DFT results

With optPBE-vdW, we obtain for Pd₇Ge [Fm3̄m] a bulk elastic modulus of 158 GPa.

Calculations on HfPdNiAl [P-3m1] with SevenNet-0 (machine-learned potential) yield a bulk elastic modulus of 157 GPa.

Calculations on Pb₃Ge₃S₂Se₄ [P3̄m1] with PET-OMat-S (machine-learned potential) yield a bulk elastic modulus of 51 GPa.

Calculations on RuHf₆TeSe [P6̄] with PET-OMat-S (machine-learned potential) yield a bulk elastic modulus of 116 GPa.

With PET-OMAD-S+D3(BJ) (machine-learned potential), we obtain for B₂Cl₃I₃ [P6̄] a bulk elastic modulus of 7 GPa.

Calculations on Pt₂CoTi₂Si₄ [P3̄m1] with MACE-MPA-0 (machine-learned potential) yield a bulk elastic modulus of 170 GPa.

Calculations on Co₂Pu [Fd3̄m] with DFT-LDA (remark: doubtful: the cell is unstable against strain in DFT) yield a bulk elastic modulus of 164 GPa.

With r2SCAN meta-GGA, we obtain for TiGe3 [Cmcm] a bulk elastic modulus of 104 GPa.

Calculations on Al₄CuIr₃ [I4/mmm] (I4/mmm ordered phase, 50% dissimilar pairs) with SevenNet-0 (machine-learned potential) yield a bulk elastic modulus of 186 GPa.

Calculations on Co₃W [Pm3̄n] with PET-OMat-S (machine-learned potential) yield a bulk elastic modulus of 235 GPa.

With r2SCAN meta-GGA, we obtain for CsRhS2 [R3m] a bulk elastic modulus of 69 GPa.

Calculations on Pb3Mg3S2Se4 [Cm] with SevenNet-l3i5 (machine-learned potential) yield a bulk elastic modulus of 29 GPa.

With r2SCAN meta-GGA, we obtain for PbHgBeSe₄ [I4̄] a bulk elastic modulus of 36 GPa.

With MACE-MPA-0 (machine-learned potential), we obtain for Ru₄W [I4/m] (cell parameters taken from WAl₄) a bulk elastic modulus of 289 GPa.

With PET-OMat-S (machine-learned potential), we obtain for GaMnVC [P6̄m2] a bulk elastic modulus of 155 GPa.

With PET-OMat-S (machine-learned potential), we obtain for In2Ga4PSb5 [Cm] a bulk elastic modulus of 44 GPa.

Calculations on Sr₂NI [R3̄m] with PET-OMat-S (machine-learned potential) yield a bulk elastic modulus of 40 GPa.

With r2SCAN+D3(BJ), we obtain for C₈H₁₂Se₄ [P1̄] a bulk elastic modulus of 9 GPa.

Calculations on BiIn₂Te [R3̄m] with MACE-MPA-0 (machine-learned potential) yield a bulk elastic modulus of 39 GPa.

With MACE-MPA-0 (machine-learned potential), we obtain for Au₂ZrSc₃ [P4/mmm] a bulk elastic modulus of 76 GPa.

Calculations on PdYSi [P6₃/mmc] with PET-OMat-S (machine-learned potential) yield a bulk elastic modulus of 90 GPa.

Calculations on HfTaCa₂O₆ [R3] with MACE-MPA-0 (machine-learned potential) yield a bulk elastic modulus of 144 GPa.

With GGA-PBEsol, we obtain for NiPd₂Mn [P4/mmm] (remark: not the ground state) a bulk elastic modulus of 174 GPa.

Calculations on La3Ir7Pd2 [R-3m] with PET-OMat-S (machine-learned potential) yield a bulk elastic modulus of 173 GPa.

Calculations on BiIn₂Se [R3̄m] with DFT-LDA yield a bulk elastic modulus of 59 GPa.

With WC, we obtain for CaSiS₃ [Pm3̄m] a bulk elastic modulus of 78 GPa.

With MACE-MPA-0 (machine-learned potential), we obtain for SnCo₃Y₃ [Cmcm] a bulk elastic modulus of 80 GPa.

With GGA-PBEsol, we obtain for CuIr₈ [I4/mmm] a bulk elastic modulus of 351 GPa.

With MACE-MPA-0 (machine-learned potential), we obtain for Sc3In2Ga2N7 [R3m] a bulk elastic modulus of 181 GPa.

With HISS+SOC, we obtain for Hf₃GeO₈ [I4̄2m] a bulk elastic modulus of 244 GPa.

With r2SCAN meta-GGA, we obtain for AlInB₂N₄ [I4̄2m] a bulk elastic modulus of 245 GPa.

With PET-OMat-S (machine-learned potential), we obtain for AuVTi₂ [P4/mmm] a bulk elastic modulus of 134 GPa.